Calculated properties

NbSeO5 [P1, #1] / r²SCAN+rVV10 / elastic constant C45: 4.6 GPa / elastic constant C46: -3.8 GPa / elastic constant C56: 0.3 GPa
Ag4Se [I4/m, #87] / DFT-r2SCAN / Re(ε) at 633 nm: 3.7 / imaginary part of the dielectric constant at a wavelength of 633 nm: 14
SrSe2F10 [C2/c, #15] / r²SCAN+rVV10 / average QTAIM atomic volume of Sr: 16.4 Å³ / average QTAIM atomic volume of Se: 11.6 Å³ / average QTAIM atomic volume of F: 12.9 Å³
ZnVF5 [C2/c, #15] / DFT-HSE06 / theoretical smallest direct gap: 3.75 eV
NaTl2USe4 [P2/m, #10] / r²SCAN+rVV10 / conduction-band effective mass: 4.60 m₀
FeOF [Pmmn] / DFT-HSE06 / theoretical electronic band gap: 3.46 eV
Rb2Sb4S7 [P-1, #2] / r²SCAN+rVV10 / elastic constant C44: 12.1 GPa / elastic constant C55: 7.2 GPa / elastic constant C66: 7.3 GPa / elastic constant C14: 1.6 GPa / elastic constant C15: -1.8 GPa / elastic constant C16: 2.6 GPa
BaSr2MgBr8 [P2/m, #10] / r²SCAN+rVV10 / splitting of the top two valence bands: 0.06 eV
Rb2OsBrCl6 [P-1, #2] / r²SCAN+rVV10 / formation energy from the elements: -1.28 eV atom⁻¹
ScGaSi [C2/m, #12] / DFT-r2SCAN / average QTAIM atomic volume of Sc: 11.6 Å³ / average QTAIM atomic volume of Ga: 18.5 Å³ / average QTAIM atomic volume of Si: 20.6 Å³
spinel Yb2MnSe4 / r²SCAN+rVV10 / net spin moment: 0.55 μB/atom
Rb3Y3TiS8 [R-3m, #166] / r²SCAN+rVV10 shifted to the HSE06 gap / refractive index in the long-wavelength limit: 2.26 / high-frequency relative permittivity: 5.12 / refractive index at 589 nm: 2.50 / long-wavelength birefringence: 0.173 / birefringence at a wavelength of 589 nm: 0.301 / direct absorption onset at α = 1 μm⁻¹: 2.37 eV
Zr5Pb3 [P63/mcm, #193] / DFT-r2SCAN / lead electric field gradient (Vzz): 22.8 ×10²¹ V/m² / quadrupole asymmetry parameter for lead: 0.85
K3AsSe4 [Pnma] / r²SCAN+rVV10 / 3p orbital population per K atom (occupied states): 6.0 / K 3p-band center vs. VBM (occupied states): -13.21 eV / 4s orbital population per As atom (occupied states): 1.5 / As 4s-band center vs. VBM (occupied states): -12.10 eV / 4p orbital population per As atom (occupied states): 2.9 / 4p orbital population per Se atom (occupied states): 4.8
Zr2TaRu3 [Cmmm, #65] / DFT-r2SCAN / Zr 4d contribution to N(EF) in states per eV per Zr atom: 0.35 / Ta 5d contribution to N(EF) in states per eV per Ta atom: 0.53 / Ru 4d contribution to N(EF) in states per eV per Ru atom: 0.60
Ruddlesden–Popper Sr3Ti2O7 / DFT-r2SCAN / splitting of the top two valence bands: 0.00 eV